W2Mo2Co in No. 8, (010) face, 7.8 Å slab by r2SCAN → mean nearest-neighbour distance 2.569 Å, film thickness measured between the outermost atomic centers 6.122 Å, shortest interatomic distance d_min 2.526 Å